With DFT-r2SCAN, we obtain for the CdZn2Ge3As2P4 (010) surface in Fdd2 a γ_surf of 0.7 J m⁻². With r²SCAN+U, with HSE06's ε∞, we obtain for FeVO4 in C2/m a highest zone-centre phonon wavenumber with the longitudinal-optical (LO) correction of 1043 1/cm.